formula, space group, system, method, remark, mean electron mass [m_e], experiment
C6H4S4, "P-1, #2", at 4.5 GPa, PBEsol+D3, doubtful: the result may have an error that comes from the set-up or the analysis, 1.82, -
cesium magnesium cadmium phosphide (CsMg3CdP3), "Pmm2, #25", on the lattice of CsMg3CdAs3, DFT (r2SCAN), doubtful, 0.26, -
C6H6IN, "P21/m, #11", -, r2SCAN+D3(BJ), doubtful, 4.83, -
C14H8N2Se3, "Pca21, #29", at 4 GPa, DFT (LDA), -, 2.48, -
lonsdaleite silicon, -, +2.25% shear strain between [0001] and [1-100], HISS, doubtful, 0.26, unstrained Si (phase not stated): electron mass = 0.19 m_e (lowest value of the anisotropic mass)
LiAg2InCl6, R3, on the lattice of LiAg2BiCl6, DFT-PBEsol, -, 0.38, -
β-CuCNS, "R3m, #160", -, WC, -, 0.51, -
post-perovskite CaPtO3, -, -, DFT-PBEsol, -, 1.03, -